DFT results

crystal; case; method; remark; Ti 2p3/2 chemical shift referenced to the substrate's own Ti 2p3/2 line [eV]
bare TiN(100); "surface Ti atom (bonded to 5 N and H; 0.1 Å below the adsorbate-free surface's top heavy atom) beside the adsorbed product of the step SiH2(NEt2)2 → SiH2(NEt2)* + NEt2*, coverage 0.86 per nm²"; RPBE ΔSCF on r2SCAN+rVV10 geometries; "its lab check passed, but had no case like this; the program warned about the relaxation's electronic state; the product may have lower forms"; -0.12